Computed values

crystal  case  theory  remark  ⟨ECoN⟩ of Zn  mean Zn–ligand bond length [Å]  average Bader charge on the zinc atoms [e]  shortest Zn–V_O distance [Å]  average bond vector change in regions remote from the dopants [Å]
unsupported (001) nanosheet comprising 6 cationic layers of m-ZrO2 (P21/c)  2×1 cell, bare, doped with 1 Zn for Zr and 1 O vacancy per 54 Å² cell, dopants in the outermost cation layer  r²SCAN+rVV10  not checked against measurements  3.4  1.948  1.29  2.35  0.02
free-standing (101) slab of tetragonal (P42/nmc) Hf0.5Zr0.5O2 with 6 cation layers  indexed on a 3.6 × 3.6 × 5.2 Å cell, Hf and Zr in alternate planes, bare, doped with 1 Zn for Hf and 1 O vacancy per 45 Å² cell, dopants in the middle layers  r²SCAN+rVV10  not checked against measurements; the doped film is only metastable  5.3  2.149  1.39  4.21  0.11